First-principles data

V_O in a-In-Zn-O (In:Zn = 2:1), mean over 3 sites with 4 In around the O site, Fermi level at the conduction band minimum, against ½O2
functional: hybrid DFT (HSE06)
remark: a learned potential made the glass; not checked against measurements; some of its traps are shallow in r2SCAN, and may ionise in a larger cell
formation energy (charge 0): 2.97 eV

the reaction Ta(NH2)F3* → Ta(HF)(NH)F2* on N-terminated ε-TaN(10-11)
functional: harmonic transition-state theory on r²SCAN+rVV10//rev-vdW-DF2
remark: the same calculation in rev-vdW-DF2 missed its lab check on barriers
log10 of the forward rate constant in s⁻¹ (200 °C): -8.4
log10 of the forward rate constant in s⁻¹ (300 °C): -4.4
log10 of the forward rate constant in s⁻¹ (400 °C): -1.5
log10 of the backward rate constant in s⁻¹ (300 °C): 7.2

a-SiO$_{2}$ (4.1 OH/nm²), reaction Ru(tmm)(CO)3 → Ru(tmm)(CO)2* + CO (Ru(tmm)(CO)3 = tricarbonyl(trimethylenemethane)ruthenium) at a full inhibitor layer of butanoic acid (bound by nPrCOOH + OH* → C4H7O2* + H2O; 3.4 per nm²), 1.45 nm² cell, gas at 10 Pa
functional: transition-state theory on rev-vdW-DF2//r²SCAN+rVV10
remark: not checked against measurements; an unconfirmed saddle; one patch of a glass that a learned potential made; the separated products may be too high; the slab has a lower form; with estimated vibrations
log10 of the net rate per site in s⁻¹, ignoring competing reactions (150 °C): -19.7
log10 of the net rate per site in s⁻¹, ignoring competing reactions (250 °C): -16.2
log10 of the net rate per site in s⁻¹, ignoring competing reactions (350 °C): -13.9

beta-Ga$_{2}$O$_{3}$ (space group #12), $\mathrm{Au_{Ga}}$ defect, on the 4i site with 6 O neighbours at a mean 2.00 Å
functional: hybrid DFT (HSE06)
distance from the Au atom to its nearest neighbour, O (charge +2): 1.98 Å
displacement of the Au atom from the lattice site (charge +2): 0.07 Å
distance from the Au atom to its nearest neighbour, O (charge +1): 1.98 Å
displacement of the Au atom from the lattice site (charge +1): 0.07 Å
distance from the Au atom to its nearest neighbour, O (charge 0): 1.98 Å
displacement of the Au atom from the lattice site (charge 0): 0.06 Å